Task: estimate the SCAN result for Pb2HfSnO6 (No. 225) (remark: doubtful).
Answer: harmonic average of the effective mass of holes over crystal directions 0.802 m_0

Task: estimate the rev-vdW-DF2 result for WMo3O12 (No. 6) (strained +3.6% in shear between [100] and [001]) (remark: doubtful).
Answer: harmonic average of the effective mass of holes over crystal directions 1.841 m_0

Task: estimate the PBE result for BiScO3 (R3m).
Answer: harmonic average of the effective mass of holes over crystal directions 1.696 m_0

Task: estimate the revTPSS result for YSiGeNbO8 (No. 119).
Answer: harmonic average of the effective mass of holes over crystal directions 3.063 m_0

Q: What does PBEsol give for NaYbSe2 (No. 166) (remark: 4f levels left out)?
A: The harmonic average of the effective mass of holes over crystal directions is 0.371 m_0.

Q: What does PBE+D3(BJ) give for Cs2Mg2SbBi (No. 99)?
A: The harmonic average of the effective mass of holes over crystal directions is 0.448 m_0.

Task: estimate the PBEsol result for BaCaTi2O6 (P4mm).
Answer: harmonic average of the effective mass of holes over crystal directions 1.407 m_0

Task: estimate the r2SCAN+rVV10 result for LaOBiTe2 (No. 129).
Answer: harmonic average of the effective mass of holes over crystal directions 0.691 m_0, Voigt–Reuss–Hill shear modulus 18.96 GPa, polycrystalline Young's modulus (Hill) 50.96 GPa, elastic stiffness constant C11 111.0 GPa and elastic stiffness constant C12 50.27 GPa

Q: What does PBE give for defect chalcopyrite ZnGa2S4 (No. 82) (biaxial ε∥ = +2%, (001) plane)?
A: The harmonic average of the effective mass of holes over crystal directions is 0.530 m_0, the E_strained − E_unstrained is 3.329 meV per atom and the mean in-plane stress (negative in compression) is 1.178 GPa.

Task: estimate the r2SCAN+D3(BJ) result for InGaAl2N4 (No. 111) (strained +4.5% in shear between [110] and [001]).
Answer: harmonic average of the effective mass of holes over crystal directions 0.543 m_0, E_strained − E_unstrained 10.55 meV per atom and τ 6.410 GPa

Task: estimate the TASK result for InGa2AlAs4 (Cm) (-1.5% uniaxial strain along [001]).
Answer: harmonic average of the effective mass of holes over crystal directions 0.201 m_0

Task: estimate the PBE result for alpha-PbO2-type MgF2 (remark: doubtful).
Answer: harmonic average of the effective mass of holes over crystal directions 2.343 m_0

Q: What does PBEsol give for Pb2MoWO8 (No. 82)?
A: The harmonic average of the effective mass of holes over crystal directions is 1.356 m_0.

Task: estimate the LDA result for InScZnO4 (R3m) (-2% uniaxial strain along [11-20]).
Answer: harmonic average of the effective mass of holes over crystal directions 1.758 m_0, E_strained − E_unstrained 2.416 meV per atom and uniaxial normal stress (compression negative) -3.154 GPa

Task: estimate the GFN1-xTB (tight binding) result for SnSi7Ge8 (No. 8) (+2.4% biaxial strain in (100), no Poisson relaxation).
Answer: harmonic average of the effective mass of holes over crystal directions 0.189 m_0, E_strained − E_unstrained 13.98 meV per atom and mean in-plane stress (negative in compression) 3.665 GPa

Q: What does LDA give for ScGaN2 (No. 166) (same cell size and shape as ScAlN2)?
A: The harmonic average of the effective mass of holes over crystal directions is 0.612 m_0.

Task: estimate the PBEsol result for BiSbSe3 (No. 9) (remark: doubtful: the gap is so narrow that the bands may be inverted).
Answer: harmonic average of the effective mass of holes over crystal directions 0.510 m_0

Q: What does PBE give for BaSrTi2O6 (R3m) (-0.8% biaxial strain in the (0001) plane) (remark: doubtful)?
A: The harmonic average of the effective mass of holes over crystal directions is 1.623 m_0.

Task: estimate the r2SCAN result for beta-quartz SiO2 (remark: doubtful).
Answer: harmonic average of the effective mass of holes over crystal directions 2.960 m_0

Task: estimate the PBEsol result for MgCd2HgTe4 (No. 8).
Answer: harmonic average of the effective mass of holes over crystal directions 0.163 m_0

Q: What does PBE give for hexagonal La2O3 (P-3m1) (+3% biaxial strain in the (0001) plane, other dimensions held)?
A: The harmonic average of the effective mass of holes over crystal directions is 1.760 m_0.

Task: estimate the PBEsol result for Pb2HfTiO6 (No. 99).
Answer: harmonic average of the effective mass of holes over crystal directions 0.512 m_0, Voigt–Reuss–Hill shear modulus 50.65 GPa, polycrystalline Young's modulus (Hill) 134.5 GPa, energy per atom referenced to the Imm2 structure -6.74 meV per atom and isotropic Poisson ratio (VRH) 0.328

Q: What does rSCAN give for MgO (Fm-3m) (+1.5% uniaxial strain along [111])?
A: The harmonic average of the effective mass of holes over crystal directions is 0.876 m_0.

Task: estimate the LDA result for GeSi4C5 (No. 119) (biaxial ε∥ = +0.8%, (001) plane) (remark: doubtful).
Answer: harmonic average of the effective mass of holes over crystal directions 0.485 m_0